DFT results

Hf8AgAu7In8 (Fmm2), close pair
functional: DFT-HSE06
closest separation of the Ag atom pair: 4.552 angstrom

Ni10Ag2ZnSb3 (Pmm2), far pair
functional: DFT-r2SCAN
closest separation of the Ag atom pair: 5.613 angstrom